DFT results

Q: What does hybrid DFT (HSE06) give for an As dopant on an O site (AsO) in monoclinic HfO2 (3-fold Hf-coordinated O site, mean distance 2.08 Å, total magnetic moment 0 μB for q = +5 and 1 μB for q = +4, metastable configuration for q = +4) (remark: it has rearranged away from the named sites; one charge is never the lowest (negative U); such barriers missed their lab check, and real ones can be far lower)?
A: The ΔE_b for electron capture, q = +5 (classical, from potential energy curves along the configuration coordinate) is 2.22 eV.